DFT results

Within PBEsol, a (010)-oriented intermetallic NbW surface (Cmme) (film thickness 4.5 Å) is found to have a near-Fermi-level density of states (DOS, window half-width ≈ 0.2 eV) of 1.240 states/eV per atom.

a (100)-oriented HfTiGe<sub>2</sub>Si<sub>2</sub> surface (C2) (film thickness 6.5 Å) was studied in PBE (remark: doubtful), where its near-Fermi-level density of states (DOS, window half-width ≈ 0.2 eV) equals 0.581 states/eV per atom.

A sheet of NbSSe (P3m1) (3-layer-thick film) was studied in PBE, where its near-Fermi-level density of states (DOS, window half-width ≈ 0.2 eV) equals 0.595 states/eV per atom.

Within PBE+rVV10L, WMoGe<sub>2</sub>Si<sub>2</sub> (Amm2) is found to have a near-Fermi-level density of states (DOS, window half-width ≈ 0.2 eV) of 0.147 states/eV per atom.

C40 niobium disilicide was studied in revPBE, where its near-Fermi-level density of states (DOS, window half-width ≈ 0.2 eV) equals 0.390 states/eV per atom.

A (110) film of tin lead sulfide SnPbS<sub>2</sub> (~12 Å thick ({100} of the parent cubic lattice), outermost Pb replaced by Cd) was studied in LDA (remark: doubtful), where its near-Fermi-level density of states (DOS, window half-width ≈ 0.2 eV) equals 0.097 states/eV per atom.

Within r2SCAN, a (11-20)-oriented Nb<sub>2</sub>CSb MAX phase surface (P6<sub>3</sub>/mmc) (film thickness 5.0 Å) is found to have a near-Fermi-level density of states (DOS, window half-width ≈ 0.2 eV) of 0.689 states/eV per atom.

a (110)-oriented intermetallic KHg<sub>2</sub> surface (Imma) (film thickness 11.2 Å) was studied in revPBE (remark: doubtful), where its near-Fermi-level density of states (DOS, window half-width ≈ 0.2 eV) equals 0.333 states/eV per atom.